| formula | space group | case | theory | remark | result |
|---|---|---|---|---|---|
| IrSi | Pnma | Co on Si's site, rich limits set by the pure elements or spontaneous vacancies, ignoring other compounds | optB86b-vdW on r2SCAN geometries | not checked against measurements | dissolution energy of Co from bulk Co (Ir-rich) 1.63 eV; dissolution energy of Co from bulk Co (Si-rich) 2.92 eV |
| NbC | Fm-3m | cadmium substituting for niobium, rich limits from the elemental reference phases or the onset of spontaneous vacancy formation, neglecting secondary compound phases | r2SCAN meta-GGA | not checked against measurements | dissolution energy of Cd from bulk Cd (Nb-rich) 3.97 eV; dissolution energy of Cd from bulk Cd (C-rich) 3.90 eV |
| Ni3Si | Pm-3m | rhodium substituting for nickel, rich limits from the elemental reference phases or the onset of spontaneous vacancy formation, neglecting secondary compound phases | r2SCAN meta-GGA | not checked against measurements | dissolution energy of Rh from bulk Rh (Ni-rich) 0.19 eV; dissolution energy of Rh from bulk Rh (Si-rich) -0.39 eV |
| an extra Mo atom in amorphous Hf2Si2O5N2 | - | charge 0, mean over cells' lowest sites | r2SCAN meta-GGA | not checked against measurements; a learned potential made the glass | solution energy referenced to bulk Mo 3.09 eV; incorporation energy relative to an isolated Mo atom -2.53 eV |
| NiSi2 | Fm-3m | interstitial tungsten atom | r2SCAN meta-GGA | not checked against measurements | solution energy of W relative to bulk W 1.14 eV |
| extra Ir atom in amorphous SiOₓ with x = 1.5 | - | defect charge +1, EF at mid-gap, mean over cells (lowest-energy site in each) | PBEsol on r2SCAN geometries | not checked against measurements; the glass is a bond-switching model; the glass settled further in some cells | solution energy referenced to bulk Ir 1.68 eV; incorporation energy relative to an isolated Ir atom -6.69 eV |
| ZrB2 | P6/mmm | antimony substituting for boron | r2SCAN meta-GGA | not checked against measurements; may not be converged with the cell's size | solution energy of Sb relative to bulk Sb and bulk B 7.57 eV |
| Ni2Si | Pnma | Br trapped at a vacancy of Si, Br next to 10 Ni, including the vacancy's formation, Br taken from HBr with release of H2, removed Si referred to the pure element | r2SCAN+rVV10 on rescaled r2SCAN geometries | not checked against measurements | heat of solution without zero-point correction 4.91 eV; solution energy including r2SCAN zero-point energy 4.91 eV |
| ZrN | Fm-3m | indium substituting for nitrogen, rich limits from the elemental reference phases or the onset of spontaneous vacancy formation, neglecting secondary compound phases | RPBE on r2SCAN geometries | not checked against measurements | dissolution energy of In from bulk In (Zr-rich) 6.98 eV; dissolution energy of In from bulk In (N-rich) 8.95 eV |
| Li atom dissolved interstitially in amorphous TaB2 | - | relaxed from the largest voids, site-averaged | r2SCAN meta-GGA | not checked against measurements; a learned potential made the glass; the glass settled further at some sites | solution energy referenced to bulk Li -0.15 eV |
| RuTi | Pm-3m | chromium substituting for titanium | optB86b-vdW on r2SCAN geometries | not checked against measurements | solution energy of Cr relative to bulk Cr and bulk Ti 2.08 eV |
| HfC | Fm-3m | yttrium substituting for hafnium, rich limits from the elemental reference phases or the onset of spontaneous vacancy formation, neglecting secondary compound phases | r2SCAN meta-GGA | not checked against measurements | dissolution energy of Y from bulk Y (Hf-rich) 1.33 eV; dissolution energy of Y from bulk Y (C-rich) -0.12 eV |